crystal  system  functional  remark  Co 2p3/2 relative binding energy (substrate line set to zero) [eV]  initial-state part of BE(Co 2p3/2) − BE(substrate Co 2p3/2) [eV]  final-state contribution to the Co 2p3/2 core-level shift relative to the substrate peak [eV]
bare Co(0001)  surface Co atom (bonded to H and 9 Co, and to C of the adsorbate; level with the adsorbate-free surface's top heavy atom; one of 2 alike) beside intact adsorbed (benzene)(1,3-cyclohexadiene)ruthenium, coverage 1.19 per nm²  r2SCAN ΔSCF on r2SCAN+rVV10 geometries  its lab check passed, but had no case like this; partly dissociated, with a bond stretched by over 18%; about the mean of a spin-split line  -0.07  -0.15  0.08